1. hexagonal Sc₃ZnAl₃Si₂ [P6̄2m]: PET-OMat-S (machine-learned potential) elastic constant C44 68.02 GPa, isotropic Poisson ratio (VRH) 0.262, longitudinal wave velocity of the polycrystalline aggregate 6.707 km s⁻¹, polycrystalline transverse sound velocity 3.807 km s⁻¹, elastic Debye temperature θ_D 486.8 K
2. rhombohedral CeNiO₃ [R3̄c]: r2SCAN (remark: doubtful) elastic constant C44 70.43 GPa, maximum phonon frequency at Γ (simulation cell) 567.3 cm⁻¹, isotropic Poisson ratio (VRH) 0.359, longitudinal wave velocity of the polycrystalline aggregate 5.592 km s⁻¹, polycrystalline transverse sound velocity 2.620 km s⁻¹, elastic Debye temperature θ_D 390.7 K
3. tetragonal VRuIr₆ [P4/mmm]: MACE-MPA-0 (machine-learned potential) elastic constant C44 262.5 GPa, isotropic Poisson ratio (VRH) 0.254, longitudinal wave velocity of the polycrystalline aggregate 6.064 km s⁻¹, polycrystalline transverse sound velocity 3.480 km s⁻¹, elastic Debye temperature θ_D 475.1 K
4. tetragonal MgYSn₂ [P4/mmm]: PET-OMat-S (machine-learned potential) elastic constant C44 23.86 GPa, isotropic Poisson ratio (VRH) 0.316, longitudinal wave velocity of the polycrystalline aggregate 3.875 km s⁻¹, polycrystalline transverse sound velocity 2.011 km s⁻¹, elastic Debye temperature θ_D 229.5 K
5. tetragonal NbVW [I4mm]: HSE06 elastic constant C44 -33.23 GPa
6. tetragonal Mg₂MoPt₃ [P4/mmm]: MACE-MPA-0 (machine-learned potential) elastic constant C44 99.82 GPa, isotropic Poisson ratio (VRH) 0.291, longitudinal wave velocity of the polycrystalline aggregate 4.634 km s⁻¹, polycrystalline transverse sound velocity 2.515 km s⁻¹, elastic Debye temperature θ_D 334.1 K
7. trigonal BaMgAg₂V₂O₈ [P3̄]: PET-OMAD-S (machine-learned potential) elastic constant C44 28.89 GPa, isotropic Poisson ratio (VRH) 0.346, longitudinal wave velocity of the polycrystalline aggregate 4.938 km s⁻¹, polycrystalline transverse sound velocity 2.394 km s⁻¹, elastic Debye temperature θ_D 337.7 K
8. Lu2TeS [R3m]: PET-MAD-S 1.6 (machine-learned potential) elastic constant C44 68.08 GPa, isotropic Poisson ratio (VRH) 0.245, longitudinal wave velocity of the polycrystalline aggregate 4.071 km s⁻¹, polycrystalline transverse sound velocity 2.366 km s⁻¹, elastic Debye temperature θ_D 274.5 K
9. trigonal TiNbMo₄ [P3̄m1]: PET-OMat-S (machine-learned potential) elastic constant C44 75.28 GPa, isotropic Poisson ratio (VRH) 0.371, longitudinal wave velocity of the polycrystalline aggregate 5.679 km s⁻¹, polycrystalline transverse sound velocity 2.570 km s⁻¹, elastic Debye temperature θ_D 341.3 K
10. trigonal KNaTeCl₆ [P312]: PBEsol elastic constant C44 5.72 GPa, maximum phonon frequency at Γ (simulation cell) 275.3 cm⁻¹, isotropic Poisson ratio (VRH) 0.327, longitudinal wave velocity of the polycrystalline aggregate 2.649 km s⁻¹, polycrystalline transverse sound velocity 1.343 km s⁻¹, elastic Debye temperature θ_D 142.6 K
11. trigonal AlLaNi₂As₂ [P3̄m1]: SevenNet-0 (machine-learned potential) (remark: doubtful: the cell is unstable against strain in DFT) elastic constant C44 23.21 GPa, isotropic Poisson ratio (VRH) 0.407, longitudinal wave velocity of the polycrystalline aggregate 4.194 km s⁻¹, polycrystalline transverse sound velocity 1.659 km s⁻¹, elastic Debye temperature θ_D 218.0 K
12. Cd2Zn2SeTe3 [R3m]: PET-OMAD-S (machine-learned potential) elastic constant C44 16.16 GPa, isotropic Poisson ratio (VRH) 0.329, longitudinal wave velocity of the polycrystalline aggregate 3.481 km s⁻¹, polycrystalline transverse sound velocity 1.758 km s⁻¹, elastic Debye temperature θ_D 189.7 K
13. tetragonal HfCuZn₆ [P4/mmm]: SevenNet-0 (machine-learned potential) (remark: doubtful: it relaxed to a cell whose proportions differ from the given one's by over 8%) elastic constant C44 20.00 GPa, isotropic Poisson ratio (VRH) 0.414, longitudinal wave velocity of the polycrystalline aggregate 3.932 km s⁻¹, polycrystalline transverse sound velocity 1.506 km s⁻¹, elastic Debye temperature θ_D 204.9 K
14. tetragonal Ti₅Mo₃ [P4/mmm]: PET-MAD-S 1.6 (machine-learned potential) elastic constant C44 13.14 GPa, isotropic Poisson ratio (VRH) 0.425, longitudinal wave velocity of the polycrystalline aggregate 4.971 km s⁻¹, polycrystalline transverse sound velocity 1.790 km s⁻¹, elastic Debye temperature θ_D 238.2 K
15. tetragonal NiIn₂ [P4/mmm]: SevenNet-0 (machine-learned potential) elastic constant C44 12.16 GPa, isotropic Poisson ratio (VRH) 0.399, longitudinal wave velocity of the polycrystalline aggregate 3.768 km s⁻¹, polycrystalline transverse sound velocity 1.548 km s⁻¹, elastic Debye temperature θ_D 192.1 K
16. Al2B6N5P3 [P3m1]: PBEsol elastic constant C44 114.7 GPa, isotropic Poisson ratio (VRH) 0.232, longitudinal wave velocity of the polycrystalline aggregate 11.15 km s⁻¹, polycrystalline transverse sound velocity 6.587 km s⁻¹, elastic Debye temperature θ_D 1035 K
17. tetragonal BaRhGa [P4/nmm]: MACE-MPA-0 (machine-learned potential) (remark: doubtful: it relaxed to a cell whose proportions differ from the given one's by over 8%) elastic constant C44 9.16 GPa, isotropic Poisson ratio (VRH) 0.171, longitudinal wave velocity of the polycrystalline aggregate 1.928 km s⁻¹, polycrystalline transverse sound velocity 1.214 km s⁻¹, elastic Debye temperature θ_D 129.0 K
18. rhombohedral In₅PBi₂Sb₂ [R3m]: MACE-MPA-0 (machine-learned potential) elastic constant C44 10.94 GPa, isotropic Poisson ratio (VRH) 0.353, longitudinal wave velocity of the polycrystalline aggregate 3.106 km s⁻¹, polycrystalline transverse sound velocity 1.481 km s⁻¹, elastic Debye temperature θ_D 151.3 K
19. rhombohedral HgIn₄As₄S [R3m]: MACE-MPA-0 (machine-learned potential) elastic constant C44 16.84 GPa, isotropic Poisson ratio (VRH) 0.333, longitudinal wave velocity of the polycrystalline aggregate 3.686 km s⁻¹, polycrystalline transverse sound velocity 1.843 km s⁻¹, elastic Debye temperature θ_D 199.4 K
20. hexagonal ordered Ta₁.₅Nb₀.₅VN₃ [P6̄]: PET-OMAD-S (machine-learned potential) elastic constant C44 183.2 GPa, isotropic Poisson ratio (VRH) 0.260, longitudinal wave velocity of the polycrystalline aggregate 6.856 km s⁻¹, polycrystalline transverse sound velocity 3.903 km s⁻¹, elastic Debye temperature θ_D 589.2 K
21. rhombohedral K₂LaTlI₆ [R3]: PET-OMAD-S (machine-learned potential) elastic constant C44 3.49 GPa, isotropic Poisson ratio (VRH) 0.389, longitudinal wave velocity of the polycrystalline aggregate 1.915 km s⁻¹, polycrystalline transverse sound velocity 0.816 km s⁻¹, elastic Debye temperature θ_D 75.97 K
22. tetragonal Pt₅Mg [P4/mmm]: MACE-MPA-0 (machine-learned potential) elastic constant C44 77.35 GPa, isotropic Poisson ratio (VRH) 0.355, longitudinal wave velocity of the polycrystalline aggregate 4.089 km s⁻¹, polycrystalline transverse sound velocity 1.936 km s⁻¹, elastic Debye temperature θ_D 259.5 K
23. tetragonal Al₂SbBi [I4̄2d]: PET-OMAD-S (machine-learned potential) elastic constant C44 34.41 GPa, isotropic Poisson ratio (VRH) 0.262, longitudinal wave velocity of the polycrystalline aggregate 3.933 km s⁻¹, polycrystalline transverse sound velocity 2.235 km s⁻¹, elastic Debye temperature θ_D 236.8 K
24. rhombohedral K₂HfI₆ [R3̄]: PET-OMat-S+D3(BJ) (machine-learned potential) elastic constant C44 4.11 GPa, isotropic Poisson ratio (VRH) 0.379
25. tetragonal MgV₂Ga₄ [I4/mmm]: PET-OMAD-S (machine-learned potential) elastic constant C44 66.47 GPa, isotropic Poisson ratio (VRH) 0.280
26. trigonal ordered CdS₀.₂₅Se₀.₂₅Te₀.₅ [P3m1]: PBEsol elastic constant C44 12.31 GPa, isotropic Poisson ratio (VRH) 0.362, longitudinal wave velocity of the polycrystalline aggregate 3.425 km s⁻¹, polycrystalline transverse sound velocity 1.595 km s⁻¹, elastic Debye temperature θ_D 171.8 K
27. tetragonal Pd₂AgAl [P4/mmm]: PET-OMAD-S (machine-learned potential) elastic constant C44 74.72 GPa, isotropic Poisson ratio (VRH) 0.337, longitudinal wave velocity of the polycrystalline aggregate 4.733 km s⁻¹, polycrystalline transverse sound velocity 2.348 km s⁻¹, elastic Debye temperature θ_D 320.1 K
28. rhombohedral ordered In₀.₈Al₀.₂N [R3m]: PET-OMAD-S (machine-learned potential) elastic constant C44 46.31 GPa, isotropic Poisson ratio (VRH) 0.327, Vickers hardness (empirical model) 8.314 GPa, longitudinal wave velocity of the polycrystalline aggregate 5.792 km s⁻¹, polycrystalline transverse sound velocity 2.939 km s⁻¹, elastic Debye temperature θ_D 402.2 K
29. CuCdZn5Se7 [R3m]: PET-OMat-S (machine-learned potential) elastic constant C44 19.90 GPa, isotropic Poisson ratio (VRH) 0.317, longitudinal wave velocity of the polycrystalline aggregate 4.013 km s⁻¹, polycrystalline transverse sound velocity 2.077 km s⁻¹, elastic Debye temperature θ_D 239.9 K
30. cubic CaLaCuGa [F4̄3m]: HSE06 elastic constant C44 33.53 GPa, isotropic Poisson ratio (VRH) 0.265, longitudinal wave velocity of the polycrystalline aggregate 4.016 km s⁻¹, polycrystalline transverse sound velocity 2.272 km s⁻¹, elastic Debye temperature θ_D 256.8 K
31. tetragonal Sc₃Pd₂Cu [P4/mmm]: PET-OMat-S (machine-learned potential) elastic constant C44 43.77 GPa, isotropic Poisson ratio (VRH) 0.351, longitudinal wave velocity of the polycrystalline aggregate 4.762 km s⁻¹, polycrystalline transverse sound velocity 2.282 km s⁻¹, elastic Debye temperature θ_D 292.0 K
32. tetragonal SrAg₂GaSi [I4mm]: SevenNet-0 (machine-learned potential) elastic constant C44 25.90 GPa, isotropic Poisson ratio (VRH) 0.351, longitudinal wave velocity of the polycrystalline aggregate 3.649 km s⁻¹, polycrystalline transverse sound velocity 1.748 km s⁻¹, elastic Debye temperature θ_D 210.1 K